Calculated properties

HSE06 ΔSCF on r²SCAN geometries predicts that Mg on the Zr site neighboring Cl on the O site (MgZr–ClO) in monoclinic zirconia (charge +3, on the O site with 3 Zr at 2.05 to 2.16 Å, atom: Cl with 2 O at 1.64 to 1.65 Å, 1 Mg at 2.44 Å and 4 Zr at 2.82 to 3.16 Å, part of the defect) (remark: such values missed their lab check, which had only other elements) has a Cl 2p binding energy minus that of chlorine substituting for oxygen in charge state +1 of 4.80 eV.